First-principles data

intermetallic Tc$_3$Ni in Pm$\bar{3}$m, #221 | MACE-MPA-0 (machine-learned potential) | formation energy 0.01 eV atom⁻¹
Al$_2$NP in R3m, #160 | r2SCAN meta-GGA (remark: doubtful: it includes the strain energy of another functional's geometry) | formation energy -0.83 eV atom⁻¹
ordered InTe$_{0.5}$Se$_{0.5}$ in P3m1, #156, freestanding sheet, layer number N = 1 | PET-MAD-S 1.6+D3(BJ) (machine-learned potential) | formation energy -0.48 eV atom⁻¹
SnSSe in P2$_1$/m, #11 | PBE+D3 | formation energy -0.37 eV atom⁻¹
ordered In$_{0.75}$Ga$_{0.25}$Se in Cm, #8, freestanding sheet, layer number N = 1 | PBE+D3(BJ) | formation energy -0.42 eV atom⁻¹
W2Mo2STe7 in Pm | optB88-vdW (remark: doubtful: it includes the strain energy of another functional's geometry) | formation energy -0.15 eV atom⁻¹
PdTaNbSe6 in Cm | PBE+D3(BJ) | formation energy -0.68 eV atom⁻¹
ordered Zr$_{0.75}$Ti$_{0.25}$Se$_2$ in Pmm2, #25, freestanding sheet, layer number N = 1 | DFT-LDA (remark: doubtful: it includes the strain energy of another functional's geometry) | formation energy -1.14 eV atom⁻¹
tantalum niobium carbide Ta$_2$NbC$_3$ in P$\bar{3}$m1, #164 | DFT-LDA | formation energy -0.69 eV atom⁻¹
GeIn$_2$Te$_4$ in R3m, #160, freestanding sheet, layer number N = 1 | r²SCAN+rVV10 | formation energy -0.24 eV atom⁻¹
intermetallic Zr$_2$Al in I4/mcm, #140 | DFT (PBE) | formation energy -0.32 eV atom⁻¹
ScZrGa2Ge2 in Amm2 | r2SCAN meta-GGA | formation energy -0.57 eV atom⁻¹